First-principles data

| formula | space group | method | D(E) averaged from about 0.4 eV below to about 0.4 eV above EF [states/eV per atom] |
|---|---|---|---|
| Ti3PdNi3P4 | Pm, #6 | optPBE-vdW | 0.473 |